We ran PBEsol on LaYbSe2S [Cmc2_1, orthorhombic] and found that its polycrystalline longitudinal elastic wave velocity v_l is 3.983 km s⁻¹, its transverse acoustic velocity v_T in polycrystalline form is 2.012 km s⁻¹ and its Debye temperature Θ_D from the average sound velocity is 229.9 K. When the potassium sodium gold carbide KNa2Au3C6 [C2/m, monoclinic] is calculated with PBEsol, the polycrystalline longitudinal elastic wave velocity v_l is 3.784 km s⁻¹, the transverse acoustic velocity v_T in polycrystalline form is 2.051 km s⁻¹ and the Debye temperature Θ_D from the average sound velocity is 251.6 K.